vdW-DF gives Zr4O2SbS (P-6m2) (on the lattice of Zr4C2SbS) a DOS within ~0.2 eV of EF of 0.679 states/eV per atom.
LDA predicts that ZrFeZn5 (P4/mmm) has a DOS within ~0.2 eV of EF of 0.728 states/eV per atom, a degree of spin polarisation around EF of -41.82 % and a largest on-site spin moment of 2.149 μB.
PBEsol predicts that PdIn5 (P4/mmm) (+1.5% uniaxial strain along [110], other dimensions held) has a DOS within ~0.2 eV of EF of 0.381 states/eV per atom, a strain energy Es of 1.237 meV per atom and a uniaxial stress σ (positive in tension) of 1.106 GPa.
PBEsol predicts that Pd₅In (C2/m, #12) (on the lattice of Pd5Ag) has a DOS within ~0.2 eV of EF of 0.854 states/eV per atom.
MS-PBEl predicts that Cu4Ag3Sn3 (P3m1) (-1.5% biaxial strain in the (0001) plane) has a DOS within ~0.2 eV of EF of 0.361 states/eV per atom.
TPSS gives TaPdHg₂ (P4/mmm, #123) (on the lattice of ZrPdHg2) a DOS within ~0.2 eV of EF of 1.080 states/eV per atom.
r2SCAN gives TiV5 (Cmmm) a DOS within ~0.2 eV of EF of 1.618 states/eV per atom, a Hill shear modulus of 34.03 GPa, a Hill-averaged Young's modulus of 95.79 GPa, a Poisson's ratio νH in the Hill approximation of 0.407, a polycrystalline longitudinal elastic wave velocity vl of 6.009 km/s and a transverse elastic wave velocity in the polycrystal of 2.375 km/s.
PBEsol gives Ru₆CoRh (Pm3̄, #200) a DOS within ~0.2 eV of EF of 1.185 states/eV per atom, a degree of spin polarisation around EF of -7.59 % and a largest on-site spin moment of 0.939 μB.
rMS-RPBEl gives Ag2SnSbSe4 (P2/m) a DOS within ~0.2 eV of EF of 0.218 states/eV per atom.
OFR2 gives WCo₃Ni₄ (I4/mmm, #139) a DOS within ~0.2 eV of EF of 1.012 states/eV per atom, a degree of spin polarisation around EF of -35.10 % and a largest on-site spin moment of 1.775 μB.
SCAN gives TaV₅ (P3̄m1, #164) a DOS within ~0.2 eV of EF of 1.609 states/eV per atom.
OFR2 gives Hf5ZrSn2Ge (Amm2) a DOS within ~0.2 eV of EF of 0.359 states/eV per atom.
LDA gives Sr₂MgPd₄Sb₃ (P4̄m2, #115) (+2.4% biaxial strain in the (100) plane) a DOS within ~0.2 eV of EF of 0.444 states/eV per atom.
HSE06 predicts that CoPtPd₂Si₅ (P3m1, #156) (+3% uniaxial strain along [0001], other dimensions held) has a DOS within ~0.2 eV of EF of 0.265 states/eV per atom, a strain energy Es of 7.196 meV per atom and a uniaxial stress σ (positive in tension) of 5.404 GPa.
r2SCAN predicts that Ti₂MnRh₂CoAl₂ (P4̄m2, #115) has a DOS within ~0.2 eV of EF of 0.210 states/eV per atom.
PBEsol gives Sr2Pd2Ag (C2/c) a DOS within ~0.2 eV of EF of 0.327 states/eV per atom, a Hill shear modulus of 22.73 GPa, a Hill-averaged Young's modulus of 60.28 GPa, an energy relative to the Immm phase of 11.14 meV per atom, a Poisson's ratio νH in the Hill approximation of 0.326 and a polycrystalline longitudinal elastic wave velocity vl of 3.546 km/s.